Computed values

At the r2SCAN+rVV10 level, AuBi4Pt3Sr2 (P-4m2) shows a permittivity at 633 nm (ε1) of -3.8 and a permittivity at 633 nm (ε2) of 17. At the r2SCAN level, YGe2 (Cmmm) shows a permittivity at 633 nm (ε1) of -6.6 and a permittivity at 633 nm (ε2) of 22. According to r2SCAN+rVV10, BiSb2Sn2 (R-3m) has a permittivity at 633 nm (ε1) of -39 and a permittivity at 633 nm (ε2) of 13. At the r2SCAN level, Hf2ZrNiIr2Al3 (Amm2) shows a permittivity at 633 nm (ε1) of 4.7 and a permittivity at 633 nm (ε2) of 21.